Calculated properties

With r2SCAN meta-GGA, we obtain for vanadium on the Hf site in t-HfO2 (remark: a lower state may be missing; this charge state isn't settled) a μ_V in the PAW sphere at defect charge state q = -4 of 2.49 μB.